Mo(110) surface covered by half a monolayer of oxygen on triply coordinated sites in a (2×1) pattern, bis(ethylcyclopentadienyl)ruthenium adsorbed on a full inhibitor layer of butanethiol (bound by BuSH → C4H9S* + ½ H2; 5.0 per nm²), less one molecule per cell,, A = 1.82 nm² per cell by r2SCAN+rVV10 (remark: not checked against measurements; a better pose may have been missed; the reference layer relaxed to a lower form) → adsorption energy of the intact molecule, negative when bound -0.65 eV
bare Co(0001) surface, reaction [C4H7O]* + MoCl5 → Cl* + [C4H7O]MoCl4* at a full inhibitor layer of butanal (bound by butanal → C4H7O* + ½ H2; 6.1 per nm²), less one molecule per cell,, A = 1.47 nm² per cell by r2SCAN+rVV10 (remark: the reference layer relaxed to a lower form) → Mo–O distance between the reacting atoms in the transition state 2.07 Å, Mo–Cl distance between the reacting atoms in the transition state 3.26 Å, Cl–Co distance between the reacting atoms in the transition state 2.27 Å
native cobalt oxide, modelled as wurtzite CoO(0001) with 5.7 bridging OH/nm², tricarbonyl(trimethylenemethane)ruthenium adsorbed on a full inhibitor layer of butylphosphonic acid (bound by BuPO3H2 → PC4H10O3* + H*; 2.8 per nm²), less one molecule per cell,, A = 1.40 nm² per cell by transition-state theory on HSE06-D3(BJ)//r2SCAN+rVV10 (remark: not checked against measurements; with estimated vibrations) → Arrhenius E_des for intact molecular desorption at 250 °C 0.87 eV, log10 of the rate coefficient for molecular desorption in s⁻¹ at 150 °C 7.2, log10 of the rate coefficient for molecular desorption in s⁻¹ at 250 °C 9.2, log10 of the rate coefficient for molecular desorption in s⁻¹ at 350 °C 10.5
bare NiAl(110), bis(ethylcyclopentadienyl)ruthenium adsorbed on a full inhibitor layer of butanethiol (bound by BuSH → C4H9S* + ½ H2; 6.5 per nm²), 0.92 nm² cell by transition-state theory on r2SCAN+rVV10 (remark: not checked against measurements; crowded by its periodic images; with estimated vibrations) → log10 of the rate coefficient for molecular desorption in s⁻¹ at 150 °C 11.9
amorphous Si₃N₄ with surface densities of 4.3 NH₂ and 4.3 NH per nm², reaction [C2H5S2]* + Ru(tmm)(CO)3 → [C2H5S2]Ru(tmm)(CO)2* + CO (Ru(tmm)(CO)3 = tricarbonyl(trimethylenemethane)ruthenium) at a full inhibitor layer of 1,2-ethanedithiol (bound by ethanedithiol + NH2* → C2H5S2* + NH3; 3.4 per nm²), less one molecule per cell,, A = 1.16 nm² per cell by ωB97M-V//r2SCAN+rVV10 (remark: not checked against measurements; an unconfirmed saddle; its edge-sharing tetrahedra may be unusually reactive; one patch of a glass that a learned potential made; the reference layer relaxed to a lower form; the slab has a lower form) → energy of the transition state with respect to the separated reactants 1.05 eV
bare copper(111) versus amorphous InGaZnO₄, OH coverage 6.9 nm⁻², initial uptake of tetrakis(tert-butoxo)hafnium with no inhibitor, under 10 Pa of precursor by transition-state theory on optB88-vdW//r2SCAN+rVV10 (no better than guessing on published processes) (remark: r2SCAN+rVV10 missed its lab check on sticking probabilities; first steps on ideal surfaces, not a film's selectivity; one patch of a glass that a learned potential made; the limits are for a further step that takes 1 s or no time; the slab has a lower form; this approach missed its lab check on selectivity; uptake on InGaZnO4 may be too high) → lower estimate of log10 of the relative uptake rate, Cu(111) vs. InGaZnO₄, at T = 250 °C -4.0, lower estimate of log10 of the relative uptake rate, Cu(111) vs. InGaZnO₄, at T = 350 °C -6.5, upper bound of log_10(r_Cu(111)/r_InGaZnO₄), r = uptake rate, at 250 °C -1.0, upper bound of log_10(r_Cu(111)/r_InGaZnO₄), r = uptake rate, at 350 °C -2.1
bare TiN(100), reaction MoO2Cl2 → MoO2Cl2* (between the inhibitors) at a full inhibitor layer of butanoic acid (bound by nPrCOOH → C4H7O2* + ½ H2; 5.6 per nm²), less one molecule per cell,, 1.78 nm² cell, gas at 10 Pa by transition-state theory on optB88-vdW//r2SCAN+rVV10 (remark: not checked against measurements; from a constrained structure, not a true saddle; the adsorbed precursor is ionized, so this holds only at about one per cell; the product can fall back, so it assumes a further step that takes 1 s; the top may be a constrained point on the way into the layer; with estimated vibrations) → common logarithm of the net per-site reaction rate in s⁻¹ at 250 °C, competition from other reactions ignored 3.2, common logarithm of the net per-site reaction rate in s⁻¹ at 400 °C, competition from other reactions ignored -0.8, common logarithm of the net per-site reaction rate in s⁻¹ at 550 °C, competition from other reactions ignored -3.4
wurtzite ZnO(0001) surface hydroxylated with 5.6 OH/nm² at bridging sites, reaction O-H* + HfCl4 → O-HfCl3* + HCl at a full inhibitor layer of (dimethylamino)trimethylsilane (bound by SiMe3(NMe2) + H* → SiC3H9* + C2H7N; 2.8 per nm²), less one molecule per cell,, cell footprint 1.44 nm², gas pressure set to 10 Pa by transition-state theory on optB88-vdW//r2SCAN+rVV10 (remark: not checked against measurements; from a constrained structure, not a true saddle; the polar slab has an unscreened field; the products lie above the transition state; with estimated vibrations) → common logarithm of the net per-site reaction rate in s⁻¹ at 150 °C, competition from other reactions ignored 0.3, common logarithm of the net per-site reaction rate in s⁻¹ at 250 °C, competition from other reactions ignored 3.2, common logarithm of the net per-site reaction rate in s⁻¹ at 350 °C, competition from other reactions ignored 4.0
amorphous HfO2 with 6.7 OH per nm², ZrCl4 adsorbed on a full inhibitor layer of butanethiol (bound by BuSH + OH* → C4H9S* + H2O; 3.3 per nm²), 1.19 nm² cell by r2SCAN+rVV10 (remark: one patch of a glass that a learned potential made) → shortest adsorbate–surface Cl–H distance (Cl of the adsorbate, H of the surface) 2.20 Å, shortest adsorbate–surface Zr–O distance (Zr of the adsorbate, O of the surface) 2.51 Å, d(Zr_mol···S_inh), shortest 2.63 Å, height of the precursor Zr atom above the topmost heavy atom of the undisturbed layer -2.6 Å, Bader charge of the adsorbate -0.18 e
methylated a-SiO₂ slab modeling SiOCH, bearing 2.8 Si-CH₃ groups and 1.4 OH groups per nm², reaction O-H* + Si(NCO)4 → O-Si(NCO)3* + HNCO at a full inhibitor layer of (dimethylamino)trimethylsilane (bound by SiMe3(NMe2) + H* → SiC3H9* + C2H7N; 0.7 per nm²), cell footprint 1.45 nm², gas pressure set to 10 Pa by transition-state theory on ωB97M-V//r2SCAN+rVV10 (remark: not checked against measurements; one patch of a glass that a learned potential made; the slab may have a lower form; with estimated vibrations) → common logarithm of the net per-site reaction rate in s⁻¹ at 150 °C, competition from other reactions ignored -15.2, common logarithm of the net per-site reaction rate in s⁻¹ at 250 °C, competition from other reactions ignored -12.8, common logarithm of the net per-site reaction rate in s⁻¹ at 350 °C, competition from other reactions ignored -11.2
Ge(100)-2×1:H, with a single H on every dimer atom, reaction Ge-H* + AsH3 → Ge-AsH2* + H2, A = 1.28 nm² per cell by rev-vdW-DF2//r2SCAN+rVV10 (remark: not checked against measurements) → reaction energy with the products still adsorbed, referenced to the separated reactants -0.58 eV, reaction energy from the separated reactants to the separated products -0.56 eV, product desorption energy 0.02 eV
bare Cu(111), reaction Ru(tmm)(CO)3 → Ru(tmm)(CO)2* + CO* (Ru(tmm)(CO)3 = tricarbonyl(trimethylenemethane)ruthenium) at a full inhibitor layer of isopropanol (bound by iPrOH → C3H7O* + ½ H2; 3.4 per nm²), less one molecule per cell,, 1.48 nm² cell, gas at 10 Pa by transition-state theory on optB88-vdW//r2SCAN+rVV10 (remark: not checked against measurements; from a constrained structure, not a true saddle; the inhibitors move aside, over an unknown barrier; the product can fall back, so it assumes a further step that takes 1 s; the top may be a constrained point on the way into the layer; with estimated vibrations) → common logarithm of the net per-site reaction rate in s⁻¹ at 150 °C, competition from other reactions ignored -7.6, common logarithm of the net per-site reaction rate in s⁻¹ at 250 °C, competition from other reactions ignored -8.6, common logarithm of the net per-site reaction rate in s⁻¹ at 350 °C, competition from other reactions ignored -9.4
Si(100)-(2×1), with one H on each dimer atom, carrying the product of Mo(MeCp)(CO)2(NO) → Mo(MeCp)(CO)(NO)* + CO, reaction MoH(MeCp)(CO)(NO)* + H2 → MoH2(CO)(NO)* + MeCpH, cell footprint 1.18 nm², gas pressure set to 10 Pa by transition-state theory on optB88-vdW//r2SCAN+rVV10 (remark: not checked against measurements; a lower path may exist; other bonds change too; the product can fall back, so it assumes a further step that takes 1 s) → common logarithm of the net per-site reaction rate in s⁻¹ at 150 °C, competition from other reactions ignored -26.9, common logarithm of the net per-site reaction rate in s⁻¹ at 250 °C, competition from other reactions ignored -22.5, common logarithm of the net per-site reaction rate in s⁻¹ at 350 °C, competition from other reactions ignored -17.8, common logarithm of the net per-site reaction rate in s⁻¹ at 450 °C, competition from other reactions ignored -14.3
AlN(0001), with NH2 on three in four of the top Al atoms and NH3 on the rest, carrying the product of Mo(MeCp)(CO)2(NO) → Mo(MeCp)(CO)(NO)* + CO, reaction Mo(MeCp)(CO)(NO)* + H2 → MoH(CO)(NO)* + MeCpH, cell footprint 1.00 nm², gas pressure set to 10 Pa by transition-state theory on HSE06-D3(BJ)//r2SCAN+rVV10 (remark: not checked against measurements; the adsorbed and transition states count from slightly different forms of the surface; the polar slab has an unscreened field; the reference surface relaxed to a lower form) → log10 of the forward rate constant from the adsorbed state (s⁻¹) at 250 °C -3.5
model native oxide of W: a-WO₃, 4.1 OH nm⁻², reaction O-H* + MoO2Cl2 → O-MoO2Cl* + HCl at a full inhibitor layer of butylphosphonic acid (bound by BuPO3H2 + OH* → PC4H10O3* + H2O; 1.4 per nm²), less one molecule per cell,, A = 1.46 nm² per cell by ωB97M-V//r2SCAN+rVV10 (remark: not checked against measurements; a lower path may exist; from a constrained structure, not a true saddle; one patch of a glass that a learned potential made; the constraint may raise the top) → energy of the transition state with respect to the separated reactants 0.00 eV, energy barrier with respect to the adsorbed state 0.73 eV, increase in TS energy caused by the inhibitor, relative to the uninhibited surface, each at its best site 0.21 eV
bare W(110) surface, reaction [C4H9S]* + SiH2I2 → I* + [C4H9S]SiH2I* at a full inhibitor layer of butanethiol (bound by BuSH → C4H9S* + ½ H2; 6.1 per nm²), less one molecule per cell,, A = 1.48 nm² per cell by r2SCAN+rVV10 (remark: not checked against measurements; a product has no bond to the surface, and might desorb; other bonds change too; the reference layer relaxed to a lower form) → reaction energy with the products still adsorbed, referenced to the separated reactants -2.88 eV, reaction energy from the separated reactants to the separated products 0.61 eV